Computed values

MnPdNi6 in P4/mmm was studied in PET-OMat-S (machine-learned potential), where its bulk modulus B equals 176 GPa.

Within PET-OMat-S (machine-learned potential), cubic rubidium germanium tribromide in Pm-3m, cubic (at p = 2 GPa) is found to have a bulk modulus B of 31 GPa.

Within DFT-PBEsol, L12 Cu3Al in Pm-3m, cubic is found to have a bulk modulus B of 153 GPa.

Within EAM (force field), trigonal Fe3Co10Pt in P3m1, trigonal is found to have a bulk modulus B of 172 GPa.

perovskite rubidium trifluoromanganate was studied in DFT-PBEsol, where its bulk modulus B equals 69 GPa. When it is measured, the bulk modulus is 67.5 GPa (single crystal, 300 K, from measured elastic constants, sound velocity).

Within MACE-MPA-0 (machine-learned potential), InScAl4N6 in Cm is found to have a bulk modulus B of 157 GPa.

orthorhombic ZrNbNi2Si4 in Pmmm, orthorhombic was studied in PET-OMat-S (machine-learned potential), where its bulk modulus B equals 144 GPa.

Within revPBE+D3(BJ), rhombohedral Cd3Zn2S4Se in R3m, rhombohedral is found to have a bulk modulus B of 62 GPa.